Computed values

Ru-Zn-Sn compound Ru2Zn3Sn2 (Pnma), (100) slab, RuZn termination above Zn; r²SCAN; change in distance of the outermost Ru atoms from the slab midplane on relaxation: -0.21 Å; change in distance of the outermost Zn atoms from the slab midplane on relaxation: -0.33 Å
Nd-Au-Sn compound NdAuSn (P63mc), (10-10) slab, half a layer of Nd termination above AuSn; r²SCAN; change in distance of the outermost Nd atoms from the slab midplane on relaxation: -0.43 Å
Mg-Ga compound Mg5Ga2 (Ibam), (110) slab, Mg termination above Ga; r²SCAN; change in distance of the outermost Mg atoms from the slab midplane on relaxation: -0.04 Å
Zr4GeP (P4/mcc), (100) surface, ending in half a plane of P over Zr; r²SCAN; change in distance of the outermost P atoms from the slab midplane on relaxation: -0.25 Å
KPr(SO4)2 (P-1), (011) slab, K termination above O; r²SCAN; change in distance of the outermost K atoms from the slab midplane on relaxation: -0.13 Å
Rb2SiF6 (Fm-3m), (331) slab, 2 F termination above Rb; r²SCAN; change in distance of the outermost F atoms from the slab midplane on relaxation: -0.11 Å
Y-Pd-Al compound YPdAl2 (Cmcm), (010) slab, Y termination above 2 Al; r²SCAN; change in distance of the outermost Y atoms from the slab midplane on relaxation: -0.13 Å
tungsten sulfide WS2 (P-6m2), (0001) slab, S termination above W, S, S, W, S and S; r²SCAN+rVV10; change in distance of the outermost S atoms from the slab midplane on relaxation: 0.00 Å
cesium strontium fluoride CsSrF3 (Pm-3m), (210) slab, half a layer of CsF termination above SrF2; r²SCAN; change in distance of the outermost Cs atoms from the slab midplane on relaxation: -0.36 Å; change in distance of the outermost F atoms from the slab midplane on relaxation: -0.46 Å
calcium silicide CaSi3 (I4/mmm), (100) slab, 4 Si termination above Si; r²SCAN; change in distance of the outermost Si atoms from the slab midplane on relaxation: -0.31 Å
ErMn2 (P63/mmc), (0001) surface, ending in half a plane of Mn over Er; r²SCAN; change in distance of the outermost Mn atoms from the slab midplane on relaxation: -0.20 Å
PtSnSe4 (C2/m), (100) surface, ending in Se over Se and PtSn; r²SCAN+rVV10; change in distance of the outermost Se atoms from the slab midplane on relaxation: 0.00 Å
barium gallium aluminum selenide BaGaAlSe4 (P4/nbm), (100) slab, 2 Se termination above BaGaAl; r²SCAN+rVV10; change in distance of the outermost Se atoms from the slab midplane on relaxation: 0.02 Å
scandium tantalum carbide ScTa4C4 (I4/m), (310) slab, Ta termination above ScTa2C4; r²SCAN; change in distance of the outermost Ta atoms from the slab midplane on relaxation: -0.28 Å
MnTe2S6 (C2/m), (10-1) slab, S termination above Te; r²SCAN+rVV10; change in distance of the outermost S atoms from the slab midplane on relaxation: 0.02 Å
Ge3As2Se6 (R-3m), (0001) slab, Se termination above As; r²SCAN+rVV10; change in distance of the outermost Se atoms from the slab midplane on relaxation: -0.01 Å
palladium selenide Pd3Se (Cmcm), (112) slab, Pd termination above Se; r²SCAN; change in distance of the outermost Pd atoms from the slab midplane on relaxation: -1.62 Å
calcium nickel germanide CaNiGe (P4/nmm), (001) slab, Ca termination above Ge; r²SCAN; change in distance of the outermost Ca atoms from the slab midplane on relaxation: -0.03 Å
(H3O)2ZrF6 (C2/c), (11-2) slab, F termination above H; r²SCAN+rVV10; change in distance of the outermost F atoms from the slab midplane on relaxation: 0.08 Å
ordered Mg0.4Zn0.6Se0.2S0.8 (I-4m2), (100) slab, Mg2Zn3SeS4 termination above Mg2Zn3SeS4; r²SCAN; change in distance of the outermost Mg atoms from the slab midplane on relaxation: -0.27 Å; change in distance of the outermost Zn atoms from the slab midplane on relaxation: -0.51 Å; change in distance of the outermost Se atoms from the slab midplane on relaxation: 0.37 Å
Ca-Pd-Ag compound CaPd4Ag (F-43m), (110) slab, half a layer of Pd termination above CaPd2Ag; r²SCAN; change in distance of the outermost Pd atoms from the slab midplane on relaxation: -0.17 Å
Y5Ge2O12 (C2/m), (11-2) slab, O termination above GeO4, O and 5 Y; r²SCAN; change in distance of the outermost O atoms from the slab midplane on relaxation: -0.03 Å
Li-Mg-Tl compound LiMg2Tl (Fm-3m), (111) slab, half a layer of Li termination above Mg; r²SCAN; change in distance of the outermost Li atoms from the slab midplane on relaxation: -0.19 Å
gamma-CuMoO4, (01-1) slab, 3 O termination above O; r²SCAN; change in distance of the outermost O atoms from the slab midplane on relaxation: -0.06 Å